DFT results

Formula	Symmetry	Theory	Density of states at the Fermi level [per eV per atom]
Sc2PdPt	Fm-3m	DFT (r2SCAN)	0.56
NaCu₂HgCl₆	C2/c	r2SCAN+U+rVV10	0.23
Sc₃AuGa₃	Imm2	DFT (r2SCAN)	0.55
NiV₂S₅	Cmcm	r2SCAN+rVV10	0.15
Ti6AgSb2	P-62m	DFT (r2SCAN)	0.76
NbMoRu	P4/nmm	DFT (r2SCAN)	0.65
Sc₄CoAu₃	P4/mmm	DFT (r2SCAN)	0.53
Ca₄RhPd₃	P4/mmm	DFT (r2SCAN)	0.39
Ba₃ZnTe₂O₉	P3̄m1	DFT (r2SCAN)	0.018
BaAsSe₃	Pna2₁	r2SCAN+rVV10	0.23
LuAg₄	I4/m	DFT (r2SCAN)	0.32
Nb₃Ru₃Pd₂	Pmmm	DFT (r2SCAN)	0.78